[r2SCAN] HfNb2AlC2 (P63/mmc): ε2^inter(3 eV) = 20, ε2^inter(5 eV) = 12
[r2SCAN+U shifted to the HSE06 gap] NaAlCrF6 (Imma): optical absorption edge at 1 μm⁻¹ (direct transitions only) = 5.07 eV, calculated absorption onset energy minus bandgap = 1.15 eV, optical absorption edge at 10 μm⁻¹ (direct transitions only) = 5.23 eV, direct optical absorption coefficient α at λ = 589 nm = 0.00 per μm, maximum theoretical PV efficiency for a 0.5-micrometer-thick absorber (direct absorption only) = 0.0 %
[r2SCAN+rVV10] C6H13Cl2NO (P-1): electron effective mass at 21° from [101] = 1.5 m0, electron effective mass at 24° from [10−1] = 4.3 m0, electron effective mass at 24° from the normal to the ac plane = 11 m0
[r2SCAN shifted to the HSE06 gap] NaRuO(AsO4) (C2/c): calculated absorption onset energy minus bandgap = 0.28 eV, optical absorption edge at 10 μm⁻¹ (direct transitions only) = 2.68 eV, direct optical absorption coefficient α at λ = 589 nm = 0.00 per μm, maximum theoretical PV efficiency for a 0.5-micrometer-thick absorber (direct absorption only) = 12.1 %